Computed values

crystal & system & theory & remark & binding energy (positive if bound) relative to interstitial H 7.0 Å into the 4H-SiC (Fermi level at mid-gap of 4H-SiC) [eV] & binding energy (positive if bound) relative to interstitial H 7.0 Å into the 4H-SiC (Fermi level at the CBM of 4H-SiC) [eV] \\
\hline
C dangling bond (backed by three Si, a C adatom over a second-layer C) with added H near the interface of SiO2 on the polar faces of 4H-SiC & 0.4 Å into the a-SiO$_{2}$ from interface 1, (0001) Si face of 4H-SiC in contact with SiO$_{2}$ & HSE06 & one site in one model; a lower structure may be missing; this method missed its lab check & 3.63 & 3.43 \\